Calculated properties

diffusion of the pair of substitutional Nb and a vacancy on Al sites along the Σ5 (310)[001] symmetric tilt grain boundary in CsCl-type IrAl was studied in RPBE (remark: not checked against measurements), where its defect segregation energy with respect to bulk IrAl (negative = bound) equals -1.27 eV.